DFT (r2SCAN) gives Rb2Sc3F11 (P2_1/m) a n(Rb 4p) per atom summed over filled states of 6.0, an occupied Rb 4p band centre relative to the VBM of -6.72 eV, a n(Sc 3d) per atom summed over filled states of 1.0, an occupied Sc 3d band centre relative to the VBM of -2.42 eV, a n(F 2p) per atom summed over filled states of 5.6 and an occupied F 2p band centre relative to the VBM of -1.61 eV.
DFT (r2SCAN) predicts that LaWO4F (C2/m) has a n(O 2p) per atom summed over filled states of 4.7, an occupied O 2p band centre relative to the VBM of -1.73 eV, a n(F 2p) per atom summed over filled states of 5.5 and an occupied F 2p band centre relative to the VBM of -1.76 eV.
DFT (r2SCAN) predicts that La3Ir2PdSn3 (P-62m) has a n(Pd 4d) per atom summed over filled states of 9.2, a normalized first moment of the occupied Pd 4d projected density of states about EF of -3.48 eV, a n(Sn 5s) per atom summed over filled states of 1.4, a normalized first moment of the occupied Sn 5s projected density of states about EF of -7.55 eV, a n(Sn 5p) per atom summed over filled states of 2.7 and a normalized first moment of the occupied Sn 5p projected density of states about EF of -2.74 eV.
DFT (r2SCAN) gives YZr2Ni9 (P4/mmm) a n(Y 4d) per atom summed over filled states of 2.6, a normalized first moment of the occupied Y 4d projected density of states about EF of -2.63 eV, a n(Zr 4d) per atom summed over filled states of 3.3, a normalized first moment of the occupied Zr 4d projected density of states about EF of -2.99 eV, a n(Ni 3d) per atom summed over filled states of 8.9 and a normalized first moment of the occupied Ni 3d projected density of states about EF of -1.75 eV.
DFT (r2SCAN) predicts that BaIn11Ga (C2/m) has a n(Ga 4s) per atom summed over filled states of 1.3, a normalized first moment of the occupied Ga 4s projected density of states about EF of -5.36 eV, a n(Ga 4p) per atom summed over filled states of 1.9 and a normalized first moment of the occupied Ga 4p projected density of states about EF of -3.94 eV.
DFT (r2SCAN) predicts that LaY2Ru2 (P4/mbm) has a n(Ru 4d) per atom summed over filled states of 7.6 and a normalized first moment of the occupied Ru 4d projected density of states about EF of -1.73 eV.
DFT (r2SCAN) predicts that Y2CrAuC (P4/mmm) has a n(Y 4d) per atom summed over filled states of 2.0, a normalized first moment of the occupied Y 4d projected density of states about EF of -2.40 eV, a n(Cr 3d) per atom summed over filled states of 4.9, a normalized first moment of the occupied Cr 3d projected density of states about EF of -2.12 eV, a n(Au 5d) per atom summed over filled states of 9.6 and a normalized first moment of the occupied Au 5d projected density of states about EF of -4.64 eV.
DFT (r2SCAN) predicts that Ru2MnAl (P4/mmm) has a n(Ru 4d) per atom summed over filled states of 7.5, a normalized first moment of the occupied Ru 4d projected density of states about EF of -2.38 eV, a n(Mn 3d) per atom summed over filled states of 5.5, a normalized first moment of the occupied Mn 3d projected density of states about EF of -2.80 eV, a n(Al 3p) per atom summed over filled states of 2.2 and a normalized first moment of the occupied Al 3p projected density of states about EF of -3.49 eV.
DFT (r2SCAN) predicts that Sr3UO6 (P2_1/c) has a n(U 6d) per atom summed over filled states of 1.8, an occupied U 6d band centre relative to the VBM of -2.78 eV, a n(U 5f) per atom summed over filled states of 2.4, an occupied U 5f band centre relative to the VBM of -1.54 eV, a n(O 2p) per atom summed over filled states of 4.9 and an occupied O 2p band centre relative to the VBM of -1.58 eV.
r2SCAN+rVV10 gives AcCr4Se8 (R-3m) a n(Cr 3d) per atom summed over filled states of 4.7, a normalized first moment of the occupied Cr 3d projected density of states about EF of -2.09 eV, a n(Ac 6d) per atom summed over filled states of 1.7, a n(Ac 5f) per atom summed over filled states of 0.4, a normalized first moment of the occupied Ac 5f projected density of states about EF of -2.29 eV and a n(Se 4p) per atom summed over filled states of 4.6.
DFT (r2SCAN) gives BaGdAuS3 (Cmcm) a n(Ba 5p) per atom summed over filled states of 6.0, an occupied Ba 5p band centre relative to the VBM of -12.73 eV, a n(Gd 5d) per atom summed over filled states of 1.9, a n(Gd 4f) per atom summed over filled states of 7.1, an occupied Gd 4f band centre relative to the VBM of -4.62 eV and a n(Au 5d) per atom summed over filled states of 9.6.
r2SCAN+rVV10 gives C6H8MnN2O4S (Cmcm) a n(C 2p) per atom summed over filled states of 2.8, an occupied C 2p band centre relative to the VBM of -5.60 eV, a n(O 2p) per atom summed over filled states of 4.9, an occupied O 2p band centre relative to the VBM of -4.99 eV, a n(S 3p) per atom summed over filled states of 1.2 and an occupied S 3p band centre relative to the VBM of -8.19 eV.
DFT (r2SCAN) predicts that Ni3RhGe4 (Pm) has a n(Ni 3d) per atom summed over filled states of 8.9, a normalized first moment of the occupied Ni 3d projected density of states about EF of -2.38 eV, a n(Rh 4d) per atom summed over filled states of 8.4, a normalized first moment of the occupied Rh 4d projected density of states about EF of -3.16 eV, a n(Ge 4s) per atom summed over filled states of 1.5 and a normalized first moment of the occupied Ge 4s projected density of states about EF of -9.11 eV.
DFT (r2SCAN) gives RbPTeO5 (P-1) a n(Rb 4p) per atom summed over filled states of 6.0, an occupied Rb 4p band centre relative to the VBM of -8.36 eV, a n(P 3p) per atom summed over filled states of 1.1, an occupied P 3p band centre relative to the VBM of -4.96 eV, a n(Te 5s) per atom summed over filled states of 1.5 and an occupied Te 5s band centre relative to the VBM of -8.20 eV.
DFT (r2SCAN) gives TlAgMg2F6 (Fm-3m) a n(Tl 6s) per atom summed over filled states of 1.9, an occupied Tl 6s band centre relative to the VBM of -2.02 eV, a n(Tl 6p) per atom summed over filled states of 0.5, an occupied Tl 6p band centre relative to the VBM of -4.10 eV, a n(Ag 4d) per atom summed over filled states of 10 and an occupied Ag 4d band centre relative to the VBM of -1.44 eV.
DFT (r2SCAN) predicts that Sr2Au3Al (Fmmm) has a n(Au 5d) per atom summed over filled states of 9.8, a normalized first moment of the occupied Au 5d projected density of states about EF of -4.71 eV, a n(Al 3p) per atom summed over filled states of 2.6 and a normalized first moment of the occupied Al 3p projected density of states about EF of -2.47 eV.
DFT (r2SCAN) gives Mg2CoPt9 (P4/mmm) a n(Co 3d) per atom summed over filled states of 7.5, a normalized first moment of the occupied Co 3d projected density of states about EF of -2.93 eV, a n(Pt 5d) per atom summed over filled states of 9.0 and a normalized first moment of the occupied Pt 5d projected density of states about EF of -3.45 eV.
r2SCAN+rVV10 predicts that C4H14Ga2N2Se5 (C2/c) has a n(Ga 4p) per atom summed over filled states of 1.4, an occupied Ga 4p band centre relative to the VBM of -3.64 eV, a n(C 2p) per atom summed over filled states of 2.9, an occupied C 2p band centre relative to the VBM of -5.88 eV, a n(Se 4p) per atom summed over filled states of 4.5 and an occupied Se 4p band centre relative to the VBM of -1.84 eV.
DFT (r2SCAN) predicts that Ag2SbTeSe4 (C2/c) has a n(Ag 4d) per atom summed over filled states of 9.8, a normalized first moment of the occupied Ag 4d projected density of states about EF of -4.02 eV, a n(Sb 5s) per atom summed over filled states of 1.9, a normalized first moment of the occupied Sb 5s projected density of states about EF of -8.90 eV, a n(Sb 5p) per atom summed over filled states of 2.4 and a n(Te 5s) per atom summed over filled states of 2.0.
DFT (r2SCAN) predicts that Sc2Fe3Si5 (P4/mnc) has a n(Sc 3d) per atom summed over filled states of 2.1, a normalized first moment of the occupied Sc 3d projected density of states about EF of -2.58 eV, a n(Fe 3d) per atom summed over filled states of 7.1, a normalized first moment of the occupied Fe 3d projected density of states about EF of -1.93 eV, a n(Si 3p) per atom summed over filled states of 2.9 and a normalized first moment of the occupied Si 3p projected density of states about EF of -4.25 eV.
DFT (r2SCAN) gives CdBeS2 (P-4m2) a n(Cd 4d) per atom summed over filled states of 10, an occupied Cd 4d band centre relative to the VBM of -7.89 eV, a n(S 3p) per atom summed over filled states of 4.9 and an occupied S 3p band centre relative to the VBM of -2.60 eV.
r2SCAN+U gives KFeO2 (Pbca) a n(K 3p) per atom summed over filled states of 6.0, an occupied K 3p band centre relative to the VBM of -12.42 eV, a n(Fe 3d) per atom summed over filled states of 5.8, an occupied Fe 3d band centre relative to the VBM of -4.51 eV, a n(O 2p) per atom summed over filled states of 5.2 and an occupied O 2p band centre relative to the VBM of -1.99 eV.
DFT (r2SCAN) predicts that Mg4Rh2GaAl (P-6m2) has a n(Rh 4d) per atom summed over filled states of 8.8, a normalized first moment of the occupied Rh 4d projected density of states about EF of -2.47 eV, a n(Ga 4s) per atom summed over filled states of 1.4, a normalized first moment of the occupied Ga 4s projected density of states about EF of -6.62 eV, a n(Ga 4p) per atom summed over filled states of 2.8 and a normalized first moment of the occupied Ga 4p projected density of states about EF of -2.87 eV.
DFT (r2SCAN) gives Sc3Ni2Zn (P4/mmm) a n(Sc 3d) per atom summed over filled states of 2.0, a normalized first moment of the occupied Sc 3d projected density of states about EF of -1.99 eV, a n(Ni 3d) per atom summed over filled states of 8.9, a normalized first moment of the occupied Ni 3d projected density of states about EF of -2.14 eV, a n(Zn 3d) per atom summed over filled states of 9.9 and a normalized first moment of the occupied Zn 3d projected density of states about EF of -7.25 eV.
r2SCAN+rVV10 predicts that ordered Bi2Te2.5Se0.5 (C2/m) has a n(Bi 6s) per atom summed over filled states of 1.9, a normalized first moment of the occupied Bi 6s projected density of states about EF of -10.85 eV, a n(Bi 6p) per atom summed over filled states of 2.6, a n(Te 5s) per atom summed over filled states of 1.9, a normalized first moment of the occupied Te 5s projected density of states about EF of -10.52 eV and a n(Te 5p) per atom summed over filled states of 4.3.
r2SCAN+rVV10 gives Cs3Bi2I3Cl6 (P-3m1) a n(Cs 5p) per atom summed over filled states of 6.0, an occupied Cs 5p band centre relative to the VBM of -7.26 eV, a n(Bi 6s) per atom summed over filled states of 2.0, an occupied Bi 6s band centre relative to the VBM of -9.51 eV, a n(Bi 6p) per atom summed over filled states of 2.0 and a n(I 5p) per atom summed over filled states of 5.5.
r2SCAN+U predicts that PuPO4 monazite has a n(Pu 6d) per atom summed over filled states of 1.1, an occupied Pu 6d band centre relative to the VBM of -5.65 eV, a n(Pu 5f) per atom summed over filled states of 5.2, an occupied Pu 5f band centre relative to the VBM of -0.66 eV, a n(P 3p) per atom summed over filled states of 1.0 and an occupied P 3p band centre relative to the VBM of -7.23 eV.
DFT (r2SCAN) gives Ba2BiVO6 (Cmc2_1) a n(V 3d) per atom summed over filled states of 3.0, an occupied V 3d band centre relative to the VBM of -3.43 eV, a n(O 2p) per atom summed over filled states of 5.0 and an occupied O 2p band centre relative to the VBM of -2.21 eV.
DFT (r2SCAN) gives La5ScIn6 (Immm) a n(In 5s) per atom summed over filled states of 1.2, a normalized first moment of the occupied In 5s projected density of states about EF of -5.45 eV, a n(In 5p) per atom summed over filled states of 2.0 and a normalized first moment of the occupied In 5p projected density of states about EF of -1.68 eV.
DFT (r2SCAN) predicts that SrNiRhAs2 (P4/nmm) has a n(As 4p) per atom summed over filled states of 3.8 and a normalized first moment of the occupied As 4p projected density of states about EF of -4.05 eV.
r2SCAN+U predicts that Cu3NiO(PO4)2 (P2_1/c) has a n(O 2p) per atom summed over filled states of 5.1 and an occupied O 2p band centre relative to the VBM of -3.43 eV.
DFT (r2SCAN) predicts that CdSe2O5 (C2/c) has a n(Cd 4d) per atom summed over filled states of 9.9, an occupied Cd 4d band centre relative to the VBM of -6.12 eV, a n(Se 4p) per atom summed over filled states of 2.1, an occupied Se 4p band centre relative to the VBM of -4.76 eV, a n(O 2p) per atom summed over filled states of 4.9 and an occupied O 2p band centre relative to the VBM of -2.70 eV.